First-principles data

Q: What does r²SCAN give for La2 W1 in I4/mmm?
A: The near-Fermi-level density of states (DOS, window half-width ≈ 0.2 eV) is 1.195 states/eV per atom and the Fermi velocity averaged over the Fermi surface is 3.422 10⁵ m/s.

Task: estimate the mBEEF result for Ni1 Y2 Zn1 in P21/m (+1.6% uniaxial deformation along [001]).
Answer: near-Fermi-level density of states (DOS, window half-width ≈ 0.2 eV) 0.880 states/eV per atom

Task: estimate the HSE result for As2 Pb1 Sn1 in R3m.
Answer: near-Fermi-level density of states (DOS, window half-width ≈ 0.2 eV) 0.437 states/eV per atom and Fermi velocity averaged over the Fermi surface 7.498 10⁵ m/s

Q: What does r²SCAN+rVV10 give for Cr1 Hf1 N1 in P4/nmm?
A: The near-Fermi-level density of states (DOS, window half-width ≈ 0.2 eV) is 0.490 states/eV per atom.

Q: What does HSE give for Ag1 O6 Os1 Ta1 in P312 (ε_biax = +2% in the (0001) plane)?
A: The near-Fermi-level density of states (DOS, window half-width ≈ 0.2 eV) is 0.114 states/eV per atom, the spin polarisation near the Fermi level is 100 % and the largest single-site spin moment (m_max) is 1.765 μB.

Task: estimate the LDA result for Au1 Mn1 Pd1 in I4mm (remark: not the ground state).
Answer: near-Fermi-level density of states (DOS, window half-width ≈ 0.2 eV) 0.534 states/eV per atom, Fermi velocity averaged over the Fermi surface 4.742 10⁵ m/s, spin polarisation near the Fermi level -36.93 % and largest single-site spin moment (m_max) 3.507 μB

Q: What does mBEEF give for Co3 Cu1 Ni2 Ta2 in Cmmm?
A: The near-Fermi-level density of states (DOS, window half-width ≈ 0.2 eV) is 0.351 states/eV per atom.

Q: What does GGA-PBEsol give for Al1 F6 K2 in P-3m1 (at p = 15 GPa)?
A: The near-Fermi-level density of states (DOS, window half-width ≈ 0.2 eV) is 1.201 states/eV per atom.